First-principles data

PBEsol ΔSCF on r2SCAN+rVV10 geometries run on bare Ge(100), with buckled dimers (p(2×2)), C atom (bonded to H, 2 C and Pt) of intact adsorbed Pt(MeCp)Me3, coverage 0.78 per nm² (remark: not checked against measurements; partly dissociated, with a bond stretched by over 18%; at best metastable, as a reacted form is lower; less sure, as electrons probably drifted into a level that the hole pulls down) finished: core-level C 1s binding-energy shift (relative to C bonded to H, 2 C and Pt in gaseous Pt(MeCp)Me3, 1.42, 1.43 and 2.33 Å from its heavy neighbours) = -0.98 eV
PBEsol ΔSCF on r2SCAN+rVV10 geometries run on hydroxyl-covered monoclinic ZrO2(-111) with a bridging OH density of 4.5 × 10¹⁴ cm⁻², C atom (bonded to 2 H, N and C) of intact adsorbed (3-aminopropyl)triethoxysilane, adsorption density 0.75 nm⁻² (remark: not checked against measurements; a bond of the surface opens) finished: core-level C 1s binding-energy shift (relative to C bonded to 2 H, N and C in gaseous APTES) = -0.42 eV
HSE06 ΔSCF on r2SCAN+rVV10 geometries run on hydroxylated (0001) surface of wurtzite ZnO with 5.6 bridging OH groups per nm², C atom (bonded to 3 H and C; one of 2 alike) of intact adsorbed iPrOH, adsorption density 0.92 nm⁻² (remark: not checked against measurements; the slab has an unscreened polarization field; at best metastable, as a reacted form is lower; a bond of the surface opens) finished: C 1s core-level shift (CLS) relative to C bonded to 3 H and C in gas-phase iPrOH, averaged over 2 such atoms = -1.79 eV
PBEsol ΔSCF on r2SCAN+rVV10 geometries run on (101) face of alpha-cristobalite SiO2 carrying 4.9 hydroxyls per square nanometre as single silanols, C atom (in a molecule with no bond to the surface; bonded to 2 H, O and C; one of 2 alike) of intact adsorbed SiHMe(OEt)2, adsorption density 0.61 nm⁻² (remark: not checked against measurements) finished: core-level C 1s binding-energy shift (relative to C bonded to 2 H, O and C in gaseous SiHMe(OEt)2) = 0.15 eV